Simulation summary

Task: estimate the r²SCAN result for Ba6Ru3O12Cl2 in P-3m1, trigonal.
Answer: pressure coefficient of the band gap dE_g/dP -8.4 meV/GPa, computed volumetric deformation potential of the energy gap 0.50 eV, computed derivative of the smallest direct gap with respect to ln V 0.36 eV, log-log slope of magnetic moment versus volume 0.20 and hydrostatic bulk modulus 59.9 GPa

Q: What does r2SCAN+rVV10 give for C7H15NO3 in P2_1, monoclinic?
A: The pressure coefficient of the band gap dE_g/dP is 8.6 meV/GPa, the computed volumetric deformation potential of the energy gap is -0.13 eV, the computed derivative of the smallest direct gap with respect to ln V is -0.28 eV and the hydrostatic bulk modulus is 15.1 GPa.